DFT results

LaYIn2O6 in P3m1, no. 156; r2SCAN meta-GGA; unit-cell parameter a 3.657 angstrom; unit cell dimension c 11.73 angstrom; density ρ 6.764 g cm⁻³; avg. NN distance rNN 2.268 angstrom; minimum first-shell distance around O 2.164 angstrom; longest center-to-vertex distance in the O coordination polyhedron 3.154 angstrom
KLuSn2O6 in P4/mmm, no. 123; DFT (PBEsol); V/N 12.9 A^3/atom
In2GeSiO7 in Cm, no. 8, -3% axial strain in the [100] direction; DFT (PBEsol); V/N 12.4 A^3/atom
W4S5Se3 in Cm, no. 8, (100) in-plane biaxial strain of +1%; PBE+D3(BJ); unit-cell parameter a 25.31 angstrom; unit cell dimension b 3.232 angstrom; unit cell dimension c 5.596 angstrom; density ρ 8.426 g cm⁻³; avg. NN distance rNN 2.446 angstrom; minimum first-shell distance around W 2.413 angstrom
MgZn3O4 in P3m1, -1.6% uniaxial strain along [1-100]; DFT-LDA; mh* (harmonic average over directions) 0.663 m_0; energy relative to the unstrained structure 1.198 meV per atom; longitudinal stress in uniaxial tension (+) or compression (−) -1.947 GPa
Sn6C5Ge in P3m1, no. 156; DFT-LDA; DOS within ~0.4 eV of EF 0.132 states/eV per atom
SrPbTi2O6 in I-42m, no. 121; PBEsol+U (remark: doubtful); mh* (harmonic average over directions) 1.506 m_0
NiPt2 in Fm-3m, no. 225; DFT (PBEsol) (remark: without LO-TO splitting); top zone-centre optical mode 277 cm^-1
TiSi6C7 in R3m, -0.75% biaxial strain in the (0001) plane; GFN1-xTB (tight binding); mh* (harmonic average over directions) 1.394 m_0
klockmannite CuSe in P63/mmc, +3% biaxial strain in the (0001) plane; DFT (PBEsol); calculated VBM–CBM gap 0.00 eV
Ag2GeWSe6 in R3, no. 146; r2SCAN meta-GGA (remark: doubtful: it includes the strain energy of another functional's geometry); formation energy per atom -0.16 eV per atom
Hf2Sn2S7Se in Cm, no. 8, +3% axial strain in the [001] direction; r2SCAN meta-GGA; unit-cell parameter a 12.82 angstrom; unit cell dimension b 7.362 angstrom; unit cell dimension c 7.580 angstrom; density ρ 5.132 g cm⁻³; avg. NN distance rNN 2.566 angstrom; minimum first-shell distance around S 2.521 angstrom
Ru3Ge in Pm-3m, no. 221; r2SCAN meta-GGA (remark: doubtful: it includes the strain energy of another functional's geometry); formation energy per atom 0.24 eV per atom
TaS2, 2D slab; r2SCAN meta-GGA; electron work function 5.13 eV
KLiO8I2 in R-3m, no. 166, at a pressure of 5 GPa; PBE0@PBE; calculated min. direct gap 4.665 eV
CdSnO3 in Pnma, no. 62; SevenNet-0 (machine-learned potential); E − E(C2/m) -66.42 meV per atom